crystal, case, method, remark, adsorption energy prior to reaction (negative values indicate binding) [eV]
α-cristobalite SiO2(101) surface with 4.9 single silanol groups/nm², "reaction Sn-O-H* + SiMe3(NMe2) → Sn-O-SiMe3* + HNMe2 (next cycle's ligand exchange; following O-H* + SnCl4 → O-SnCl3* + HCl and then O-SnCl3* + H2O → O-SnCl2(OH)* + HCl and then O-SnCl2(OH)* + H2O → O-SnCl(OH)2* + HCl and then O-SnCl(OH)2* + H2O → O-Sn(OH)3* + HCl; the grafted Sn is bonded to one O and one OH of the surface), 1.63 nm² cell", HSE06-D3(BJ)//r2SCAN+rVV10, not checked against measurements; includes a rearrangement of the surface; other bonds change too; the reference surface relaxed to a lower form; the starting fragment isn't quite the equation's, -0.48